Computed values

When a Ti dopant on a Si site (Ti_Si) in β-Si₃N₄ in No. 176 (charge -2, spin 1, about Cs symmetry, nucleus: Si with 4 N at 1.72 to 1.74 Å, 4.66 Å from the atom with the most spin) is calculated with r²SCAN on HSE06 geometries, the net unpaired spin inside the atomic Voronoi polyhedron is 0.009 electrons.
We ran DD-PBE0 on HSE06 geometries on the Ge–Co complex (Ge_Si–Coᵢ) in Si (charge +1, spin 1, about C2v symmetry, nucleus: Si with 4 Si at 2.35 to 2.36 Å, 4.52 Å from the atom with the most spin, mean of 4 alike) and found that its net unpaired spin inside the atomic Voronoi polyhedron is 0.010 electrons.
We ran PBEsol on HSE06 geometries on an Ag dopant on a Si site (Ag_Si) in low quartz (SiO₂) (charge -2, spin 1/2, about C2 symmetry, nucleus: Ag with 4 O at 1.98 to 2.19 Å, part of the defect and with the most spin) and found that its net unpaired spin inside the atomic Voronoi polyhedron is 0.497 electrons.
We ran hybrid DFT (HSE06) on Cu on Si's site in 4H-SiC in P63mc (4H polytype, charge +1, spin 1, on the hexagonal site of Si, about C1 symmetry, nucleus: Cu with 4 C at 2.00 to 2.02 Å, part of the defect, 2.01 Å from the atom with the most spin) and found that its net unpaired spin inside the atomic Voronoi polyhedron is 0.410 electrons, its PAW-sphere s spin population of the atom is -0.008 electrons, its integrated p spin density inside the atomic PAW sphere is 0.075 electrons and its d-projected spin magnetization within the atom's PAW sphere is 0.260 electrons.
When interstitial Ta in monoclinic HfO2 in P21/c (charge -2, spin 1/2, about C1 symmetry, nucleus: Hf with 7 O at 2.03 to 2.24 Å, 5.23 Å from the atom with the most spin) is calculated with DD-PBE0 on HSE06 geometries (remark: this charge is never the stable one), the net unpaired spin inside the atomic Voronoi polyhedron is 0.014 electrons.